Simulation summary

Compound; Symmetry; Functional; Remark; Formation energy [eV per atom]
tetragonal Ge₄Ni₃Pd₄Ti; P4̄2m; MACE-MPA-0 (machine-learned potential); -; -0.41
orthorhombic Ag₂SiTe₃; Cmc2₁; r2SCAN meta-GGA; -; -0.10
tetragonal BaCuSn; P4/nmm; PET-OMAD-S (machine-learned potential); -; -0.39
monoclinic Ga₄S₇Sn; Pc; HSE06 hybrid DFT; doubtful: it includes the strain energy of another functional's geometry; -0.73
triclinic AlAu₃Ga₂Ti₃Zn₃; P1̄; DFT (PBEsol); -; -0.40
monoclinic Ag₂Pt; P2/m; DFT (PBEsol); -; -0.01
tetragonal Al₅NiY; P4/mmm; HSE06 hybrid DFT; -; -0.51
SrAgIn2; R-3m; HSE06 hybrid DFT; doubtful: it includes the strain energy of another functional's geometry; -0.32
monoclinic AlGa₂InSe₆; C2/c; HSE06 hybrid DFT; -; -0.68
hexagonal Ge₂IrMg₄Rh; P6̄m2; DFT (PBEsol); -; -0.49
monoclinic FrPbSb; C2/m; PET-MAD-S 1.6 (machine-learned potential); -; -0.44
monoclinic CoCrP₂; P2₁/m; MS-PBEl; doubtful: it includes the strain energy of another functional's geometry; -0.46